Within PBEsol ΔSCF on HSE06 geometries, a Si atom (bonded to 2 O at 1.65 Å and 2 Si at 2.31 to 2.37 Å; 0.7 Å into the amorphous SiO2 from the interface) in a stack of SiO$_2$ on (001)-oriented Si with 1.5% compressive biaxial strain applied (remark: atoms' shifts narrowly missed their lab check; one small model of the interface; the frozen core made Si's shifts 12% too large in test molecules; includes this model's interface dipole) is found to have a Si 2p chemical shift from the average binding energy in the bulk-like region of the elemental Si of 1.71 eV, a Si 2p XPS shift (initial-state part, referenced to the average peak position inside the Si) of 0.98 eV and a core-hole screening contribution to the Si 2p shift with respect to the average line inside the elemental silicon of 0.73 eV.